Within r2SCAN, AlZnCu (space group P-3m1) is found to have a net magnetization of 0.0 μB/atom. Lu2IrPd (space group I4/mmm) was studied in phonons alone in r2SCAN, at 300 K, where its r2SCAN electron mean free path at 300 K equals 21.6 nm. Ta3Pb2CsO10 (space group Amm2) was studied in r2SCAN, where its V/N equals 15 Å^3/atom. rock-salt zirconium monoboride was studied in PBEsol, fully quasi-harmonic, where its PBEsol orientation-averaged coefficient of linear thermal expansion α at 300 K in the full quasiharmonic approximation equals 5.9 ×10⁻⁶ K⁻¹. Within r2SCAN, MAX-phase GaTi2C is found to have a V/N of 14 Å^3/atom. TiZr (space group P-6m2) was studied in r2SCAN, where its largest atomic magnetic moment equals 0.80 μ_B, its saturation magnetization equals 0.02 T, its modulus of the electron spin polarization P(EF) equals 3 % and its lowest energy among non-FM spin configurations, referenced to FM equals -13 meV per magnetic atom. Within r2SCAN, Rb2(N3)Br (space group I4/mcm) is found to have a highest zone-centre vibrational wavenumber excluding the longitudinal-optical (LO) shift of 2115 cm⁻¹, a scattering efficiency S of the strongest band at Raman shifts from 120 to 400 cm⁻¹ of 216.5 10⁻⁹ per cm and steradian, a total Raman dS/dΩ (non-LO modes, 120–400 cm⁻¹) of 430.4 10⁻⁹ per cm and steradian and an integrated intensity of the strongest Raman peak between 120 and 400 cm⁻¹ relative to the whole spectrum of 43 %. Within r2SCAN, MnBa2NaH6 (space group Fm-3m) is found to have a theoretical electronic band gap of 0.0 eV.